Simulation summary

HSE06 run on rutile tin dioxide, Cr replacing Sn, charge +1, spin 1/2, about D2h symmetry, nucleus: Sn with 6 O at 2.05 to 2.14 Å, 3.72 Å from the atom with the most spin, mean of 4 alike (remark: the ground state is unsure; the isotropic part lacks core polarization) finished: principal ¹¹⁹Sn hyperfine coupling constant of smallest magnitude = -56.2 MHz, intermediate-magnitude principal value of the ¹¹⁹Sn hyperfine tensor = -56.4 MHz, principal ¹¹⁹Sn hyperfine coupling constant of largest magnitude = -65.5 MHz